DFT results

Compound, System, Functional, Remark, ¹⁷⁷Hf principal hyperfine coupling constant (smallest in magnitude) [MHz], Hafnium-177 hyperfine interaction tensor eigenvalue with the middle absolute value [MHz], ¹⁷⁷Hf A-tensor eigenvalue of largest magnitude [MHz]
monoclinic HfO2, "vanadium-for-Hf substitution, charge +2, spin 1/2, about C1 symmetry, nucleus: Hf with 7 O at 2.02 to 2.25 Å, 2.2 Å from the atom with the most spin", hybrid DFT (HSE06), "hardly checked against measurements for such a metal; a lower, rearranged state exists; the isotropic part lacks core polarization", -12.1, -13.5, -15.1